{"formula": "adsorbate-free W(110)", "case": "surface W atom (bonded to H and 10 W, and to Si of the adsorbate; 0.1 Å above the adsorbate-free surface's top heavy atom; one of 3 alike) beside reacted SiH2 (split into Si (on W) and 2 × H (on W)), surface concentration Γ = 0.88 nm⁻²", "xc": "r2SCAN+rVV10", "remark": "other products may be lower", "interatomic distance between bonded W and H atoms [Å]": 2.05, "minimum W–W bond length [Å]": 2.74, "maximum W–W bond length [Å]": 3.20, "interatomic distance of the W-Si bond (substrate to adsorbate) [Å]": 2.70}